{"compound": "GaAl3Sb2As2", "space_group": "Amm2", "method": "r2SCAN", "orientationally averaged effective hole mass (harmonic average) [m_0]": 0.176, "energy of mixing ΔE_mix (reference states: GaAl3As4 and GaAl3Sb4, both in space group Amm2) [meV atom⁻¹]": 39.00}